vdW-DF-cx predicts that In3N2P (space group P31m, trigonal) (remark: doubtful: it includes the strain energy of another functional's geometry) has a heat of formation of -0.04 eV/atom.